DFT results

formula  symmetry  system  functional  remark  relaxed ΔW_sep per Ag atom (bulk-to-surface E_seg, negative if embrittling) [eV]  relative change in relaxed W_sep vs. the pure crystal [%]
Cu  Fm-3m  cleavage through a sheet of Ag on Cu sites in the (111) plane, 4.52 Ag per nm² or 1 per 4 primitive cells of the plane, neutral cell, cut between atomic planes 2.06 Å apart  RPBE on rescaled r2SCAN geometries  the same calculation in r2SCAN missed its lab check  -0.47  -14.6